Calculated properties

F on O's site next to P on Si's site in α-quartz SiO2 in P3221 (charge -1, spin 1/2, about C1 symmetry, nucleus: O with 1 Si at 1.60 Å and 1 P at 1.74 Å, 1.74 Å from the atom with the most spin) was studied in HSE06 (remark: this charge is never the stable one), where its isotropic ¹⁷O hyperfine coupling a equals -135 MHz, its axial ¹⁷O hyperfine coupling b (A∥ = a + 2b) equals -18.3 MHz, its quadrupole coupling eQVzz/h of ¹⁷O equals -6.10 MHz, its field-gradient asymmetry η equals 0.33, its net spin on the atom (in its Voronoi cell) equals 0.121 electrons and its net s spin on the atom (in its PAW sphere) equals 0.015 electrons. Within r²SCAN on HSE06 geometries, the Va<sub>O</sub>-Va<sub>Hf</sub> associate in monoclinic HfO<sub>2</sub> (charge -3, spin 1/2, on the O site with 3 Hf at a mean 2.08 Å, about C1 symmetry, nucleus: O with 2 Hf at 1.93 Å, 3.74 Å from the atom with the most spin) (remark: in a test radical the isotropic part was over 25% off the all-electron value) is found to have an isotropic ¹⁷O hyperfine coupling a of -6.62 MHz and an axial ¹⁷O hyperfine coupling b (A∥ = a + 2b) of -1.41 MHz. A C<sub>O</sub> center in α-Al<sub>2</sub>O<sub>3</sub> (charge -1, spin 1/2, about C2 symmetry, nucleus: O with 4 Al at 1.86 to 1.94 Å, 2.9 Å from the atom with the most spin, mean of 2 alike) was studied in PBEsol on HSE06 geometries, where its isotropic ¹⁷O hyperfine coupling a equals -9.42 MHz, its axial ¹⁷O hyperfine coupling b (A∥ = a + 2b) equals -2.83 MHz, its quadrupole coupling eQVzz/h of ¹⁷O equals 2.08 MHz and its net spin on the atom (in its Voronoi cell) equals 0.018 electrons.